Calculated properties

When a two-dimensional (2D) nanosheet of 2H-WSSe [No. 186] (3 layers) is calculated with HSE06@PBE (remark: doubtful), the VBM depth below vacuum is 3.86 eV.
We ran HSE06@PBE on MgZnO2 (100) [No. 31] (6.5 Å film) and found that its VBM depth below vacuum is 7.25 eV.
We ran PBE+D3(BJ) on a two-dimensional (2D) nanosheet of Hf2Sn2S3Se5 [No. 8] (2 layers) (remark: doubtful) and found that its VBM depth below vacuum is 5.93 eV.
When a (100) film of SnSiO4 (about 9 Å thick (on the ordered crystal's own axes)) is calculated with r2SCAN+rVV10, the VBM depth below vacuum is 7.80 eV.
We ran PBE+D3(BJ) on a sheet of SnPt2Se6 [C2/m] (1 layer) and found that its VBM depth below vacuum is 5.42 eV.
When a sheet of BiSbSeTe2 is calculated with r2SCAN, the VBM depth below vacuum is 5.35 eV.
When the (001) surface of Ba2SnO4 [I4/mmm] (13.4 Å film) is calculated with PBEsol, the VBM depth below vacuum is 3.74 eV.
When a slab cut parallel to the (110) plane of GaSb (gallium antimonide) (about 9 Å thick) is calculated with r2SCAN, the VBM depth below vacuum is 4.75 eV.
We ran PBEsol on beta-lutetium pyrosilicate (110) (5.3 Å film) and found that its VBM depth below vacuum is 6.40 eV.
We ran HSE06@PBE on InGaN2 (11-20) [No. 156] (8.4 Å film) and found that its VBM depth below vacuum is 6.14 eV.
When KLaHf2O6 (100) [No. 121] (11.4 Å film) is calculated with r2SCAN+D3(BJ), the VBM depth below vacuum is 6.19 eV.
When the (001) surface of NaBiF6 (sodium hexafluorobismuthate) [No. 225] (13.0 Å film) is calculated with PBEsol, the VBM depth below vacuum is 9.90 eV.
We ran optB88-vdW on the (11-20) surface of CsSbF6 (cesium hexafluoroantimonate) [No. 148] (11.3 Å film) and found that its VBM depth below vacuum is 9.59 eV.
When a two-dimensional (2D) nanosheet of 3R-MoSSe [No. 160] (4 layers) is calculated with PW91 (remark: doubtful), the VBM depth below vacuum is 5.77 eV.
We ran PBE+D3(BJ) on a sheet of Janus SnSSe [P3m1] (1 layer) (remark: doubtful) and found that its VBM depth below vacuum is 5.97 eV.
When the (11-20) surface of Ga2AlAs3 [P3m1] (6.0 Å film) is calculated with HSE06, the VBM depth below vacuum is 5.54 eV.
We ran PBEsol on a two-dimensional (2D) nanosheet of Hf3S4Se2 [No. 8] (1 layer) and found that its VBM depth below vacuum is 5.89 eV.
We ran HSE06@PBE on SiGeO4 (010) [No. 65] (6.2 Å film) and found that its VBM depth below vacuum is 9.35 eV.
We ran PBE+D3(BJ) on a two-dimensional (2D) nanosheet of Sn2S3Se [No. 8] (2 layers) (remark: doubtful) and found that its VBM depth below vacuum is 6.12 eV.
We ran LDA on a two-dimensional (2D) nanosheet of HfPtSSe3 [No. 6] (2 layers) (remark: doubtful) and found that its VBM depth below vacuum is 5.44 eV.
We ran PBE on the (001) surface of reidite (zirconium silicate) [No. 88] (10.6 Å film) and found that its VBM depth below vacuum is 7.37 eV.
When a two-dimensional (2D) nanosheet of SnGeSSe [No. 6] (1 layer) is calculated with LDA (remark: doubtful), the VBM depth below vacuum is 4.79 eV.
We ran HSE06 on neutral antisite S on the Se sublattice (SSe) in a sheet of Mo3Se2S4 (36-atom cell) (remark: doubtful) and found that its VBM depth below vacuum is 6.14 eV.
When the (0001) surface of low quartz (silica) (9.1 Å film) is calculated with PBE, the VBM depth below vacuum is 8.37 eV. In experiments on SiO2 (amorphous), the ionisation energy is 9.4 eV.
When the (100) surface of Ag2BrI [C2/m] (6.4 Å film) is calculated with revPBE (remark: doubtful: the cells may differ in a second way, such as a distortion that only some of them made, so their differences needn't come from the stated change), the VBM depth below vacuum is 5.45 eV.
We ran r2SCAN+D4 on CdSiBi2 (110) [No. 122] (11.5 Å film) and found that its VBM depth below vacuum is 4.41 eV.
When a two-dimensional (2D) nanosheet of 1T-PtSSe (1 layer) is calculated with PBEsol (remark: doubtful), the VBM depth below vacuum is 5.64 eV.
When the (10-10) surface of wurtzite ZnTe [P63mc] (7.5 Å film) is calculated with RPBE+D3, the VBM depth below vacuum is 5.17 eV. Measurements on ZnTe (F-43m) find an ionisation energy of 5.79 eV.
When the (110) surface of half-Heusler ScAuSn [F-43m] (4.5 Å film) is calculated with PBEsol, the VBM depth below vacuum is 4.15 eV.
When Hg2SeTe (11-20) [No. 160] (6.9 Å film) is calculated with PBE, the VBM depth below vacuum is 5.15 eV.
When 2H-silicon carbide (10-10) [No. 186] (21.4 Å film, hydrogen-capped) is calculated with PBE, the VBM depth below vacuum is 4.92 eV.
When a two-dimensional (2D) nanosheet of SnGeC2 is calculated with PBE, the VBM depth below vacuum is 4.70 eV.